Computed values

DFT-PBEsol gives Li substituting for Mo in MoAl5 in R-3c (1 in 8) a ΔE$_{sub}$ of 1.96 eV.
DFT (LDA) gives arsenic replacing antimony (site 6 of 8) in triclinic In$_{2}$Ga$_{3}$Al$_{3}$Sb$_{8}$ in P1 (on 1 of 16 sublattice sites) (remark: doubtful: it includes the strain energy of another functional's geometry) a ΔE$_{sub}$ of -0.16 eV.
DFT-r2SCAN gives platinum replacing gold (next to 10 Au and 2 Ni) in cubic NiAu$_{7}$ in Fm$\bar{3}$m (on 1 of 28 sublattice sites) a ΔE$_{sub}$ of 0.00 eV.
DFT-HSE06 predicts that calcium replacing magnesium in tetragonal Mg$_{2}$AuAg in P4/mmm (on 1 of 16 sublattice sites) has a ΔE$_{sub}$ of 0.28 eV.
MACE-MPA-0 (machine-learned potential) gives Mo substituting for W in WMn4Ru in F-43m (1 in 4) a ΔE$_{sub}$ of 0.01 eV.
DFT (LDA) gives tungsten replacing titanium (13-fold site) in hexagonal Ti$_{6}$FeIn$_{2}$ in P$\bar{6}$2m (on 1 of 18 sublattice sites) (remark: doubtful: it includes the strain energy of another functional's geometry) a ΔE$_{sub}$ of 0.99 eV.
rVV10 gives nitrogen replacing oxygen in tetragonal MoOBr$_{4}$ in I4 (on 1 of 5 sublattice sites) a ΔE$_{sub}$ of 3.56 eV.
DFT-HSE06 gives phosphorus replacing oxygen (4-fold site) in monoclinic K$_{2}$Al$_{2}$O$_{3}$F$_{2}$ in C2/m (on 1 of 12 sublattice sites) a ΔE$_{sub}$ of 6.41 eV.
DFT-PBEsol predicts that germanium replacing antimony (4-fold site) in orthorhombic Ca$_{2}$IrNi$_{4}$Sb$_{3}$ in C222 (on 1 of 9 sublattice sites) has a ΔE$_{sub}$ of -0.03 eV.
DFT-r2SCAN gives aluminum replacing gallium (site 1 of 3) in tetragonal Ca$_{4}$MgGa$_{3}$ in P4/mmm (on 1 of 12 sublattice sites) a ΔE$_{sub}$ of 0.56 eV.
N12 predicts that sodium replacing calcium in tetragonal Sr$_{3}$CaF$_{8}$ in I4/mmm (on 1 of 4 sublattice sites) (remark: doubtful: it includes the strain energy of another functional's geometry) has a ΔE$_{sub}$ of 7.04 eV.
SevenNet-l3i5 (machine-learned potential) predicts that silicon replacing antimony in orthorhombic Ag$_{3}$SbTe$_{4}$ in Pmn2$_{1}$ (on 1 of 4 sublattice sites) has a ΔE$_{sub}$ of -0.32 eV.